Calculations on the (100) face of AlCd2AgS4 (I-42m) (film thickness 5.7 Å) with HSE03 yield a calculated VBM–CBM gap of 2.27 eV.
With HSE06+D3, we obtain for Ti2ZrHfS8 (P-1) a calculated VBM–CBM gap of 1.13 eV.
With DFT (r2SCAN), we obtain for the (100) face of WHfO4 (P4/nmm) (film thickness 3.5 Å) a calculated VBM–CBM gap of 0.27 eV.
With DFT (PBEsol), we obtain for a (100) film of NiRb2H4 (thickness: approx. 9 Å, indexing: ordered cell, substitution: Cl for outermost H) a calculated VBM–CBM gap of 1.43 eV.
With DD-PBE0, we obtain for ordered MgS0.2Te0.8 (Imm2) a calculated VBM–CBM gap of 3.10 eV.
Calculations on a (100) film of Cu2SrAs2 (thickness: approx. 11 Å, indexing: ordered cell, substitution: Pd for outermost Cu) with hybrid DFT (HSE06) yield a calculated VBM–CBM gap of 0.00 eV.
With r²SCAN+rVV10, we obtain for Mn4NbZr (P-3m1) a calculated VBM–CBM gap of 0.00 eV.
Calculations on the (100) face of Zn2MgS3 (Cmc2_1) (film thickness 11.6 Å) with HISS yield a calculated VBM–CBM gap of 4.55 eV.
Calculations on a (100) film of RhHfSi (approximately 13 Å thick) with hybrid DFT (HSE06) yield a calculated VBM–CBM gap of 0.00 eV.
Experimentally, CdS (hexagonal (greenockite)) has a band gap of 2.42 eV (direct). Calculations on CdS (P4_2/mnm) with HISS yield a calculated VBM–CBM gap of 2.74 eV.
Calculations on the (001) face of Ti4MgO8 (F-43m) (film thickness 12.6 Å) with DFT (PBEsol) yield a calculated VBM–CBM gap of 0.00 eV.
With DFT-LDA, we obtain for Ga5N3As2 (C2) a calculated VBM–CBM gap of 0.47 eV.